compound & system & theory & remark & result \\
\hline
amorphous SiO0.332N1.112 & - & r²SCAN+rVV10 & a learned potential made the glass; this method failed its lab check; its conductivities tend to be low & Allen–Feldman (AF) thermal conductivity at room temperature 1.35 W m-1 K-1; thermal diffusivity α at room temperature 0.664 mm²/s \\
amorphous (Ta2O5)0.821(La2O3)0.066(HfO2)0.113 & - & r²SCAN+rVV10 & a learned potential made the glass & clamped-ion relative permittivity 4.28; static permittivity ε_s 20.2 \\
amorphous Al50N50 (at.%) & Ni on the Al site (Ni_Al), arithmetic mean over sites & hybrid DFT (HSE06) & this method missed its lab check in oxides; a learned potential made the glass; only 2 of 6 sites gave a value & vertical charge transition level above the VBM, charge +1 to 0 0.94 eV; vertical charge transition level below the CBM, charge +1 to 0 2.72 eV \\
amorphous (HfO2)0.89(Ta2O5)0.047(SiO2)0.063 & - & r²SCAN+rVV10 & a learned potential made the glass; this method failed its lab check; its conductivities tend to be low & Allen–Feldman (AF) thermal conductivity at room temperature 0.844 W m-1 K-1; thermal diffusivity α at room temperature 0.334 mm²/s \\
amorphous HfO2 & interstitial C & hybrid DFT (HSE06) & this method missed its lab check; a learned potential made the glass; only 3 of 6 sites gave a value & σ of the vertical level E − E_V over sites, q = +2 → +1 0.11 eV \\
amorphous Ge6Te60Se34 & - & r²SCAN+rVV10 & a learned potential made the glass & harmonic specific heat at 500 K 0.229 J/(g K); harmonic specific heat at 600 K 0.230 J/(g K) \\
amorphous Bi13Al8Te79 oxide & - & r²SCAN+rVV10 & a learned potential made the glass & gravimetric density 5.819 g/cm^3; Young's modulus E 44.662 GPa; mean cation coordination number 4.274; mean nearest-neighbour bond distance 2.014 Å; per-atom formation energy -1.277 eV per atom \\
amorphous Ge33Se37S30 & - & r²SCAN+rVV10 & a learned potential made the glass; this method failed its lab check; its conductivities tend to be low & Allen–Feldman thermal conductivity κ_AF at T = 100 K 0.140 W m-1 K-1; Allen–Feldman thermal conductivity κ_AF at T = 150 K 0.153 W m-1 K-1; Allen–Feldman thermal conductivity κ_AF at T = 200 K 0.159 W m-1 K-1; Allen–Feldman thermal conductivity κ_AF at T = 250 K 0.163 W m-1 K-1; Allen–Feldman thermal conductivity κ_AF at T = 400 K 0.167 W m-1 K-1; Allen–Feldman thermal conductivity κ_AF at T = 500 K 0.168 W m-1 K-1 \\
amorphous 68.9SiO2·21.9BaO·9.3B2O3 & - & r²SCAN+rVV10 & a learned potential made the glass & gravimetric density 3.105 g/cm^3; Young's modulus E 49.223 GPa; mean cation coordination number 4.532; mean nearest-neighbour bond distance 1.989 Å; per-atom formation energy -2.989 eV per atom \\
amorphous Si55N28C12H5 at 2.424 g/cm³ & - & r²SCAN+rVV10 & a learned potential made the glass & mean Born effective charge of carbon -2.56 e; mean Born effective charge of hydrogen -0.54 e; mean Born effective charge of nitrogen -2.98 e; mean Born effective charge of silicon 2.10 e \\
amorphous Ge39Se24.4S36.6 & - & hybrid DFT (HSE06) & a learned potential made the glass & computed bandgap energy with band tails omitted 2.463 eV \\
amorphous Nb49Ta31Zr20 oxide & - & r²SCAN+rVV10 & a learned potential made the glass & gravimetric density 5.514 g/cm^3; Young's modulus E 81.048 GPa; mean cation coordination number 5.856; mean nearest-neighbour bond distance 2.003 Å; per-atom formation energy -3.037 eV per atom \\
amorphous 61.5Nb2O5·12.8Ta2O5·9.2Ga2O3·16.5TiO2 & - & DFT (r2SCAN) & a learned potential made the glass & ε(0) 18.667 \\
amorphous 68.7HfO2·22.7La2O3·8.6SiO2 & - & r²SCAN+rVV10 & a learned potential made the glass; this method failed its lab check; its conductivities tend to be low & Allen–Feldman thermal conductivity κ_AF at T = 600 K 0.835 W m-1 K-1 \\
amorphous (ZnO)0.675(In2O3)0.227(SnO2)0.098 & - & r²SCAN+rVV10 & a learned potential made the glass & clamped-ion relative permittivity 4.44; static permittivity ε_s 14.5 \\
amorphous (SiO2)0.876(B2O3)0.067(Al2O3)0.056 & - & r²SCAN+rVV10 & a learned potential made the glass; the cells have voids & longitudinal sound speed c_L 5.59 km/s; v_T 3.34 km/s \\